Simulation summary

Crystal, Symmetry, Functional, Result
Sn3PbTe4, Pm-3m, DFT-r2SCAN, crystal density 6.752 g/cm^3; nearest-neighbor distance averaged over all atoms 3.208 Å; lattice parameter a 6.415 Å; average Sn-site bond length (6 nearest neighbors) 3.208 Å
monoclinic Mo2ZrTiSi4, Pm, DFT-r2SCAN, crystal density 6.114 g/cm^3; nearest-neighbor distance averaged over all atoms 2.508 Å; lattice parameter a 4.950 Å; unit-cell parameter b 3.878 Å; lattice constant c 6.272 Å; lattice parameter β (conventional cell) 91.06 °